Calculated properties

formula  system  method  remark  Q$_{Bader}$ of Ir (ground state) [e]  Bader charge on Ir in the core-hole state, including the charge of the hole [e]  peak-to-peak variation of the initial-state iridium 4f7/2 shift among like atoms [eV]
pristine Ir(111)  surface Ir atom (bonded to H and 9 Ir; level with the adsorbate-free surface's top heavy atom; one of 3 alike) beside the adsorbed product of the step Ru(EtCp)2 → C14H17Ru* + H* (Ru(EtCp)2 dissociates at a C-H bond of an ethyl's CH3), coverage 0.98 per nm²  r²SCAN on r²SCAN+rVV10 geometries  the product may have lower forms  -0.03  -0.18  0.06